Simulation summary

vacancy-compensated Lu-doped Pca2₁ Hf0.5Zr0.5O2, Lu on 6.25% of cation sites and vacancies on 1.56% of O sites, (001) epitaxial film, +2% biaxial strain, alloy modeled by one Hf15Zr15Lu2O63 SQS by r2SCAN+rVV10 -> mean Bader net atomic charge on lutetium 2.21 e, mean Bader net atomic charge on hafnium 2.73 e, mean Bader net atomic charge on zirconium 2.69 e, mean Bader net atomic charge on oxygen -1.36 e
gaseous CH2FCH2F, name: 1,2-difluoroethane by binary-encounter-Bethe (BEB) theory on Hartree-Fock orbitals with an ωB97M-V threshold (remark: not checked against measurements) -> ionization rate constant Kiz for Maxwellian electrons at Te = 2 eV 2.9e-17 m³/s, ionization rate constant Kiz for Maxwellian electrons at Te = 3 eV 3.9e-16 m³/s, ionization rate constant Kiz for Maxwellian electrons at Te = 5 eV 3.9e-15 m³/s, ionization rate constant Kiz for Maxwellian electrons at Te = 10 eV 2.9e-14 m³/s
MoSi2 (C11b structure) with Si replaced by Ru at the (112)[1-10] STGB, solute concentration per unit boundary area: 1.22 nm⁻² by PBEsol + Landauer transport (remark: the same calculation in r2SCAN missed its lab check on pure metals' clean boundaries; may not be converged; sensitive to the cell, as the crystal has few channels) -> solute-induced increase in specific grain boundary resistance 24.8 fΩ m², specific resistance 38.5 fΩ m², average probability of electron reflection 84.7 %, specific Landauer conductance (per unit area) 0.02200 ×10¹⁵ S/m²
monoclinic HfO2 (P2_1/c), carbon-fluorine pair (C_O–F_O), charge 0, spin 1/2, on the O site with 4 Hf at a mean 2.20 Å and the O site with 3 Hf at a mean 2.08 Å, about C1 symmetry, nucleus: O with 4 Hf at 2.15 to 2.29 Å, 2.57 Å from the atom with the most spin by HSE06 (remark: this charge is never the stable one) -> site-projected net spin of p character (PAW sphere) 0.048 electrons
(111) face of silicon with every top atom singly terminated by hydrogen and a subsequent HCl loading of 1.7 nm⁻², recoil ejection of SiH2 from the surface, recoil group: whole SiH2, direction: outward normal, Si-Si bonds to surface: 2, depth of group's Si below highest atom: 0.93 Å, cell: 1.15 nm², temperature: 0 K by r2SCAN (remark: Bader's method divides the host's own bonds unreliably) -> Bader charge on the kicked Si atom before the kick 1.37 e, average QTAIM charge of the Si atoms directly bonded to it before the impulse 0.55 e
isolated neutral C–Sb diatomic system, Φ = V/VC, with VC the bare-nucleus Coulomb repulsion, lowest electronic state found by scalar-relativistic r2SCAN (remark: not checked against measurements) -> screening function φ(0.5 Å) 0.0751, screening function φ(0.6 Å) 0.0512, screening function φ(0.7 Å) 0.0352, screening function φ(0.8 Å) 0.0247, screening function φ(0.9 Å) 0.0177, screening function φ(1 Å) 0.0125
bare Ir(111), surface Ir atom (bonded to 9 Ir, and to N of the adsorbate; 0.1 Å above the adsorbate-free surface's top heavy atom; one of 2 alike) beside reacted SiH(NMe2)3 (split into C6H18N3Si (on Ir) and H (on Ir)), coverage 0.98 per nm² by RPBE ΔSCF on r2SCAN+rVV10 geometries (remark: its lab check passed, but had no case like this; other products may be lower) -> binding energy Eb of the iridium 4f7/2 level with respect to the Fermi energy after calibration to one experimental line 60.67 eV, Ir 4f7/2 BE shift from the substrate signal -0.14 eV
the gas-phase ion-pair formation e⁻ + AlH2(SiMe3) → AlH2⁻ + SiMe3⁺ + e⁻ by B2GP-PLYP-D3(BJ)//ωB97X-D3(BJ) (remark: not checked against measurements) -> thermodynamic threshold energy at 0 K 8.12 eV
an N vacancy near the interface of Si3N4 on the polar faces of GaN, 3.7 Å into the amorphous Si3N4 from interface 1, the Ga face, (0001), of GaN against Si3N4, at a site bonded to 3 Si by HSE06 (remark: one site in one model; the defect moves or rebonds away from this site; this method missed its lab check) -> Fermi-contact term A_iso for Si-29, atom of highest spin density, q = 0 -213.0 MHz
α-CaF2, yttrium substitutional on calcium (Y_Ca) by HSE06 (remark: a further charge may be stable; this method missed its lab check) -> upper limit of the stable charge-state range 1 e, lower limit of the stable charge states 0.00 e
elementary reaction SiH2I2* → SiH2I* + I* on the Si-terminated (111) surface of C54-phase TiSi2 at a preadsorbed Ti coverage of 17.6 nm⁻², 1.36 nm² of surface per periodic cell by r2SCAN+rVV10//rev-vdW-DF2 (remark: the same calculation in rev-vdW-DF2 missed its lab check on clean surfaces' barriers; no saddle, as the path falls straight to the products; a reactant or product has no intact minimum; further bonds break past the saddle) -> apparent activation energy along the proposed path, relative to the reactant in the gas phase -5.54 eV
aqueous cleavage of the Si-O bond of SiF3-OB(OH)3⁻ (a cluster model of borosilicate glass) by water, extra explicit H2O: 3, medium: pure water, mechanism: associative by ωB97M-V/C-PCM//B3LYP-D4 (remark: this method missed its lab check; the change with temperature is unreliable; rough, as its top isn't a saddle) -> log10 of the per-bond transition state theory rate in s⁻¹ at 80 °C in pure H2O 8.5, log10 of the per-bond transition state theory rate in s⁻¹ at 160 °C in pure H2O 7.6